Calculated properties

| Crystal | Symmetry | Method | Remark | Result |
|---|---|---|---|---|
| orthorhombic SnMnCs2S4 | Fddd | r²SCAN+rVV10 | - | field gradient Vzz (Cs) 5.36 ×10²¹ V/m²; field gradient's asymmetry (Cs) 0.46; quadrupole coupling size (Cs) 0.445 MHz; highest NQR line (Cs) 0.093 MHz; field gradient Vzz (Mn) -1.28 ×10²¹ V/m²; field gradient's asymmetry (Mn) 0.01 |
| monoclinic C12H20MnN6O8S2 | C2/m | r²SCAN+rVV10 | - | electrons per atom (filled shells, Mn 3d) 5.2; band centre from the valence band top (filled shells, Mn 3d) -1.67 eV; electrons per atom (filled shells, C 2p) 2.5; band centre from the valence band top (filled shells, C 2p) -6.36 eV; electrons per atom (filled shells, O 2p) 4.8; band centre from the valence band top (filled shells, O 2p) -5.17 eV |
| monoclinic GaSrSbO5 | C2/c | r2SCAN | - | volume 13.4 Å³ per atom |
| CsRb2Pb2Br7 | C2/m | r²SCAN+rVV10 | - | calculated least direct gap 2.32 eV; calculated band gap with spin-orbit coupling 1.36 eV |
| La3SnO3 | C2/m | r2SCAN | - | formation energy -2.89 eV per atom |
| tetragonal PtSc4 | I4/m | r2SCAN | - | nearest neighbours (Sc–Pt) 2.81 Å |
| La4Ga2C | I4/mmm | r2SCAN | - | formation energy -0.42 eV per atom |
| monoclinic AsP3 | Cm | r²SCAN+rVV10 | - | formation energy 0.06 eV per atom |
| YWB3 | P21/m | r2SCAN | - | nearest neighbours (B–B) 1.79 Å; nearest neighbours (W–B) 2.29 Å; nearest neighbours (Y–B) 2.63 Å |
| orthorhombic AuZrSc | Pnma | r2SCAN | - | states at the Fermi level per eV per atom of its element (Sc 3d) 0.43; states at the Fermi level per eV per atom of its element (Zr 4d) 0.54; states at the Fermi level per eV per atom of its element (Au 5d) 0.074 |
| monoclinic V2AgTlO6 | C2/c | r2SCAN | - | nearest neighbours (V–O) 1.64 Å; nearest neighbours (Ag–O) 2.41 Å; nearest neighbours (Tl–O) 2.67 Å |
| FePd9Te2 | P4/mmm | r2SCAN | - | net magnetic moment 0.00 μB per atom |
| Cs2PrNdS4 | P2/m | r²SCAN+rVV10 | - | hole mass (along a) 0.77 m_e; hole mass (along b) 0.77 m_e; hole mass (normal to the ab plane) 3.8 m_e |
| monoclinic VTa2Te4 | C2/m | r2SCAN | - | formation energy -0.45 eV per atom |
| CaMn3(P2O7)2 | P21/c | r²SCAN+U | - | elastic constant (C44) 50.9 GPa; elastic constant (C55) 43.3 GPa; elastic constant (C66) 49.0 GPa; elastic constant (C15) -5.3 GPa; elastic constant (C25) 4.0 GPa; elastic constant (C35) 10.5 GPa |
| rhombohedral CuRu4V3 | R-3m | r2SCAN | - | mean Bader charge (V) 1.17 e; mean Bader charge (Ru) -0.86 e; mean Bader charge (Cu) -0.08 e |
| SmRu2CP | Cmcm | r2SCAN | - | mean interband ε2 from 800 to 2500 nm 30 |
| tetragonal AuNiRb2Br6 | I4/mmm | r²SCAN+U+rVV10 | - | field gradient Vzz (Rb) 0.53 ×10²¹ V/m²; field gradient's asymmetry (Rb) 0.00; quadrupole coupling size (Rb) 1.70 MHz; highest NQR line (Rb) 0.852 MHz; field gradient Vzz (Ni) -9.32 ×10²¹ V/m²; field gradient's asymmetry (Ni) 0.00 |
| hexagonal FeTi6Sb2 | P-62m | r2SCAN | metallic, and in good metals electrons carry most of the heat | bulk over shear modulus 2.17; longitudinal sound speed 5.66 km/s; transverse sound speed 3.02 km/s; mean sound speed 3.38 km/s; Debye temperature 388 K; minimum lattice thermal conductivity 0.97 W/(m K) |
| tetragonal Al2SbAs | P-4m2 | r²SCAN+rVV10 | - | energy above hull 37 meV/atom; cohesive energy 3.72 eV/atom; density 4.03 g/cm³; formation energy with spin-orbit coupling -0.384 eV/atom |
| orthorhombic Mn5LaSi3 | Cmcm | r2SCAN | - | states at the Fermi level per eV per atom of its element (La 5d) 0.51; states at the Fermi level per eV per atom of its element (La 4f) 0.078; states at the Fermi level per eV per atom of its element (Mn 3d) 0.70; states at the Fermi level per eV per atom of its element (Si 3p) 0.14 |
| monoclinic UCa2K3Te6 | C2/m | r²SCAN+rVV10 | - | largest spin moment within a sphere 1.70 μB |
| tetragonal Sn4Ni3MgLa2 | P-4m2 | r2SCAN | - | electrons per atom (filled shells, La 5d) 2.3; band centre from the Fermi level (filled shells, La 5d) -2.26 eV; electrons per atom (filled shells, La 4f) 0.2; band centre from the Fermi level (filled shells, La 4f) -1.47 eV; electrons per atom (filled shells, Ni 3d) 8.9; band centre from the Fermi level (filled shells, Ni 3d) -1.66 eV |
| CaYAuZn | P4mm | r2SCAN | metallic, and in good metals electrons carry most of the heat | bulk over shear modulus 1.88; longitudinal sound speed 3.71 km/s; transverse sound speed 2.07 km/s; mean sound speed 2.30 km/s; Debye temperature 239 K; minimum lattice thermal conductivity 0.53 W/(m K) |
| monoclinic K2Cs2B10O17 | C2/c | r2SCAN | - | electrons per atom (filled shells, Cs 5p) 5.9; band centre from the valence band top (filled shells, Cs 5p) -6.67 eV; electrons per atom (filled shells, K 3p) 6.0; band centre from the valence band top (filled shells, K 3p) -11.09 eV; electrons per atom (filled shells, B 2p) 1.1; band centre from the valence band top (filled shells, B 2p) -5.22 eV |
| hexagonal CsPuO5C | P63/mmc | HSE06 | - | calculated band gap 4.53 eV |
| orthorhombic ZrPu2NiS5 | Cmc21 | r2SCAN | - | mean Bader charge (Ni) 0.24 e; mean Bader charge (Pu) 1.75 e; mean Bader charge (Zr) 2.02 e; mean Bader charge (S) -1.15 e |
| trigonal Sn2V4CN | P-3m1 | r2SCAN | - | unscreened plasma energy of free electrons 3.54 eV; least unscreened plasma energy over polarisations 2.30 eV; lowest plasmon 16.71 eV; sunlight absorbed by an opaque piece 45 %; daylight through a 10 nm film 26 %; width of hyperbolic range 0.00 eV |
| ScCoB | Pnma | r2SCAN | - | calculated band gap 0.00 eV |
| tetragonal CuCs2Br7 | I4/mmm | r²SCAN+rVV10 | - | quadrupole coupling size (Cu) 45.2 MHz; highest NQR line (Cu) 22.6 MHz |
| monoclinic KHS2O7 | P21/c | r2SCAN | - | bulk over shear modulus 1.96; longitudinal sound speed 3.44 km/s; transverse sound speed 1.89 km/s; mean sound speed 2.11 km/s; Debye temperature 263 K; minimum lattice thermal conductivity 0.70 W/(m K) |
| orthorhombic Al4IrCoY2 | Amm2 | r2SCAN | - | reflectance (450 nm) 52 %; reflectance (550 nm) 51 %; reflectance (633 nm) 53 %; reflectance (650 nm) 54 % |